First-principles data

| compound | symmetry | theory | DOS at EF [per eV per atom] |
|---|---|---|---|
| monoclinic palladium monoantimonide | P2_1/m | r2SCAN meta-GGA | 0.47 |